Simulation summary

We ran PBEsol on WMo₂ in Fmmm, no. 69 and found that its volume is 15.4 A^3/atom.

We ran PBE on the (100) CaMnSi surface in P4/nmm, no. 129 (t_film = 9.8 Å) and found that its average nearest-neighbor distance is 2.553 angstrom, its film thickness t from the outermost nuclear positions is 8.256 angstrom and its closest atom–atom distance is 2.287 angstrom.

When a 2D form of TaMo₃Se₈ in Cm, no. 8 (layer count 1) is calculated with rVV10, the mean density of states in a window of roughly ±0.2 eV centred on EF is 0.441 states/eV per atom.

We ran r²SCAN on a neutral As self-interstitial (Asᵢ) in Tl₃AsSe₃ in R3m, no. 160 (28-atom supercell) and found that its theoretical widest band gap in the vicinity of the Fermi level is 0.665 eV and its theoretical ε(lowest unoccupied) − ε(highest occupied) is 0.000 eV. Experiment gives undoped Tl3AsSe3 (R3m) a band gap of 1.3 eV.

We ran HSE06 on a 2D form of TiSe₂ and found that its ionization energy is 6.78 eV.

When AgCrTiS₄ in Imma, no. 74 is calculated with r²SCAN, the maximum local spin moment is 3.021 μB.

We ran PBE on B replacing Ge (B_Ge) (site 1 of 2) in SnZrGe₂Si₂N₈ in Pm, no. 6 (1/6 substitution) (remark: doubtful: the moment doesn't fit the electron count, so bands are partly filled on this k-mesh) and found that its net spin magnetization integrated over the cell is 0.893 μB and its maximum local spin moment is 0.249 μB.

We ran HSE06 on TiSiO₄ in Cmmm, no. 65 and found that its theoretical band gap is 2.65 eV.

We ran LDA on the (100) IrSbS surface in Pmn2₁, no. 31 (t_film = 11.5 Å) and found that its average nearest-neighbor distance is 2.380 angstrom, its film thickness t from the outermost nuclear positions is 9.777 angstrom and its closest atom–atom distance is 2.214 angstrom.

We ran r²SCAN on the (110) ordered Hf₀.₅Ti₀.₅N surface in P4/mmm, no. 123 (t_film = 8.7 Å) and found that its mean density of states in a window of roughly ±0.2 eV centred on EF is 0.432 states/eV per atom.

We ran AM05 on KLaTi2O6 in I-42m and found that its electron effective mass is 0.98 m_0.

We ran PBE on Sb replacing Sn (Sb_Sn) (next to 5 S and 1 Se) in a sheet of TiSn₃S₇Se (x_Sb = 11.1%) and found that its workfunction is 5.86 eV.

When PtAgCu2 in Pmm2 is calculated with PET-MAD-S 1.6 (machine-learned potential), the ΔEf is -0.01 eV per atom.

When the (010) TiGeO₄ surface in Cmmm, no. 65 (t_film = 12.9 Å) is calculated with PBEsol, the theoretical band gap is 1.37 eV.

When a 2D form of WHfSTe₃ is calculated with PBEsol, the mean density of states in a window of roughly ±0.4 eV centred on EF is 0.523 states/eV per atom.

We ran PBE on neutral Se on the S site (Se_S) (site 1 of 2) in W₃MoS₄Se₄ in Pmm2, no. 25 (24-atom supercell, elemental reference states) (remark: doubtful: it includes the strain energy of another functional's geometry) and found that its formation energy E_f is 0.59 eV.

We ran PBE on a neutral Li vacancy in LiNiAl2 in Fm-3m (32-atom cell) and found that its average outward movement of the atoms coordinating the defect site is -0.108 angstrom and its maximum host-atom displacement Δr_max is 0.108 angstrom.

We ran PBE+D3(BJ) on a 2D form of MoSeTe in R3m, no. 160 (number of layers: 2) and found that its energy of cleavage is 0.64 J m⁻².

We ran PBE0@PBE on InAl₂As₂Sb in Cm, no. 8 and found that its theoretical band gap is 1.91 eV.

We ran LDA on the (010) ordered PbS₀.₈Se₀.₂ surface in Immm, no. 71 (t_film = 11.9 Å) and found that its ionization energy is 4.63 eV.

When a 2D form of ordered W₀.₅Mo₀.₅S₂ in C2/m, no. 12 (number of layers: 2) is calculated with PBE+D3(BJ), the energy of cleavage is 0.56 J m⁻².

When Ag2HgSiTe4 in I-42m is calculated with PET-OMAD-S (machine-learned potential), the ΔEf is -0.05 eV per atom.

When a neutral Te vacancy defect (v_Te) (site 1 of 4) in a sheet of BiSb₃Se₂Te₄ (20-atom supercell) is calculated with HSE06@PBE, the ionization energy is 4.76 eV.

When the (11-20) surface of InGaAlP3 in P3m1 (4.0 Å film) is calculated with PBEsol, the theoretical smallest valence-to-conduction band gap at the same k-point is 1.998 eV.

We ran PBE on P replacing As (P_As) (next to 1 As, 2 Ni and 1 Pt) in NiPtAs₄ in P2₁/c, no. 14 (1/16 substitution) and found that its mean density of states in a window of roughly ±0.4 eV centred on EF is 0.192 states/eV per atom.

When a sheet of Sb2Se2Te in R3m (1 layer) is calculated with PBE+D3(BJ) (remark: doubtful), the ionization energy is 5.43 eV.

When a neutral In vacancy defect (v_In) (site 1 of 2) in In₂GaAlO₆ in R3, no. 146 (40-atom supercell) is calculated with AM05, the net spin magnetization integrated over the cell is 3 μB and the maximum local spin moment is 0.454 μB.

When Y₂Ga₃Al₃N₈ in Pm, no. 6 is calculated with PET-OMat-S (machine-learned potential), the ΔEf is -0.99 eV per atom.

We ran PBE on the (100) LaCoSi surface in P4/nmm, no. 129 (t_film = 6.1 Å) and found that its surface energy is 1.18 J m⁻².

When HfZr₃Nb₄N₈ in P6̄m2, no. 187 is calculated with PBE, the mean density of states in a window of roughly ±0.4 eV centred on EF is 0.368 states/eV per atom.

We ran PBE on the (001) TiO₂ surface in Pnma, no. 62 (t_film = 13.6 Å) and found that its CBM depth below vacuum is 4.10 eV. As measured, TiO2 (rutile, P42/mnm) has an electron affinity of 3.9 eV (approximate).

We ran PBE+D3(BJ) on the (110) chalcopyrite CuTlSe₂ surface (t_film = 6.2 Å) and found that its CBM depth below vacuum is 4.70 eV.